We ran DFT-HSE06 on hexagonal Bi3TiBa(10-10) surface in P6_3/mmc (6.5 Å thick) and found that its density of states within about 0.2 eV of the Fermi level is 0.845 states/eV per atom.

When hexagonal Ir3Ru(0001) surface in P6_3/mmc (10.9 Å thick) is calculated with optB88-vdW, the work function is 5.3 eV.

We ran AM05 on the point defect Va_Sr^{0} (17-fold site) in orthorhombic Zn2Mg9Sr3 in Immm (simulation box of 42 atoms) and found that its density of states within about 0.4 eV of the Fermi level is 0.568 states/eV per atom.

When the point defect As_Sn (site 2 of 2) in rhombohedral Sn3Te4 in R-3m (1 out of 12) is calculated with r2SCAN+rVV10, the density of states within about 0.4 eV of the Fermi level is 0.455 states/eV per atom.